Simulation summary

a mean-field microkinetic model on optB88-vdW//rev-vdW-DF2 (worse than guessing on published processes) run on thermal (plasma-free) ALD of Mo on Mo(111), MoCl4 + Si2H6 chemistry, doses: 10 Pa for 2 s then 100 Pa for 10 s, with 5 s purges (remark: this model missed its lab check; some by-products' volatility is assumed; self-limited growth, with solid MoSi2 favoured; the cycles swing, perhaps falsely, and their mean is taken) finished: net GPC (Mo, 200 °C) = 0.33 atoms/nm²